amorphous Si–B–O–N (32.1 at.% Si, 7.5 at.% B, 30.2 at.% O and 30.2 at.% N); r2SCAN with HSE06's shift (remark: a learned potential made the glass); calculated Tauc gap: 5.030 eV; refractive index at 633 nm: 1.728
amorphous AsTeSe (atomic ratio As:Te:Se = 16:6:78); r2SCAN with HSE06's shift (remark: a learned potential made the glass; this method failed a lab check: Tauc gap, between like materials); calculated Tauc gap: 1.272 eV
amorphous Ta18.5Nb7.1La4.2O70.2; r2SCAN+rVV10 (remark: a learned potential made the glass); mean Born charge (La): 4.52 e; mean Born charge (Nb): 5.91 e; mean Born charge (O): -2.47 e; mean Born charge (Ta): 6.13 e
a-In–Sn–Al–Zn–O (19.2 at.% In, 10.7 at.% Sn, 6.1 at.% Al, 2.3 at.% Zn and 61.7 at.% O); r2SCAN+rVV10 (remark: a learned potential made the glass); electronic dielectric constant: 4.12; static dielectric constant: 15.4
amorphous Ga12Te88; r2SCAN+rVV10 (remark: a learned potential made the glass); harmonic heat capacity (500 K): 0.205 J/(g K); harmonic heat capacity (600 K): 0.205 J/(g K)
amorphous Ta17.4Ba6.4La5.7Ge4O66.5; r2SCAN+rVV10 (remark: a learned potential made the glass; this method failed its lab check; its conductivities tend to be low); Allen-Feldman thermal conductivity (600 K): 0.679 W/(m K)
amorphous Hf31Ti2.3O66.7; r2SCAN+rVV10 (remark: a learned potential made the glass); electronic dielectric constant: 4.43; static dielectric constant: 19.9
amorphous SrTiO3, holes trapped by the film itself; DFT-HSE06 (remark: this method failed its lab check; a learned potential made the glass); standard deviation over sites of the transition level above valence band (+2/+1): 0.33 eV; standard deviation over sites of the transition level above valence band (+1/0): 0.10 eV; standard deviation over sites of the transition level above valence band (+2/0): 0.18 eV
amorphous AsTe (atomic ratio As:Te = 24:76); DFT-HSE06 (remark: a learned potential made the glass); calculated gap without tail states: 1.178 eV
amorphous InTeSe (atomic ratio In:Te:Se = 15:8:77); r2SCAN+rVV10 (remark: a learned potential made the glass; this method failed its lab check; its conductivities tend to be low); Allen-Feldman thermal conductivity at 300 K: 0.144 W/(m K); thermal diffusivity at 300 K: 0.109 mm²/s
amorphous Si18.7B10.1Ge4.3Sr2.9O64; r2SCAN+rVV10 (remark: a learned potential made the glass; this method failed its lab check; its conductivities tend to be low); Allen-Feldman thermal conductivity (100 K): 0.373 W/(m K); Allen-Feldman thermal conductivity (150 K): 0.491 W/(m K); Allen-Feldman thermal conductivity (200 K): 0.570 W/(m K); Allen-Feldman thermal conductivity (250 K): 0.627 W/(m K); Allen-Feldman thermal conductivity (400 K): 0.732 W/(m K); Allen-Feldman thermal conductivity (500 K): 0.773 W/(m K)
amorphous Si–Al–Ba–O–N (20.9 at.% Si, 13.4 at.% Al, 3 at.% Ba, 58.3 at.% O and 4.4 at.% N); DFT-r2SCAN (remark: a learned potential made the glass); static dielectric constant: 6.107
amorphous Sn47Ga22In22W9 oxide; r2SCAN+rVV10 (remark: a learned potential made the glass); harmonic heat capacity (100 K): 0.161 J/(g K); harmonic heat capacity (150 K): 0.238 J/(g K); harmonic heat capacity (200 K): 0.298 J/(g K); harmonic heat capacity (250 K): 0.344 J/(g K); harmonic heat capacity (300 K): 0.377 J/(g K); harmonic heat capacity (400 K): 0.421 J/(g K)
amorphous Al2O3, Ga on Al's site; DFT-HSE06 (remark: this method missed its lab check; a learned potential made the glass); standard deviation over sites of the vertical level above valence band (charge +1 to 0): 0.21 eV; standard deviation over sites of the vertical level above valence band (charge -1 to 0): 0.44 eV; standard deviation over sites of the vertical level above valence band (charge -2 to -1): 0.39 eV
amorphous In18.9Hf10.6Ga8.3O62.1; r2SCAN with HSE06's shift (remark: a learned potential made the glass); refractive index at 633 nm: 2.037
amorphous Ge25Te75; r2SCAN+rVV10 (remark: a learned potential made the glass); harmonic heat capacity (500 K): 0.217 J/(g K); harmonic heat capacity (600 K): 0.218 J/(g K)